Task: estimate the LAK on r2SCAN geometries result for an In atom (bonded to 5 O; 2.26 Å from the defect) at an O vacancy (charge +2; the missing O was bonded to 2 In and 2 Zn; nearest metals Zn at 1.8 Å, In at 2.3 Å, In at 2.3 Å, Zn at 2.8 Å and Ga at 3.3 Å) in amorphous InGaZnO_x (In/Ga/Zn molar ratio 1/1/2) (remark: such values missed their lab check, which had only other elements; a learned potential made the glass).
Answer: quadrupole coupling C_Q of ¹¹⁵In 245 MHz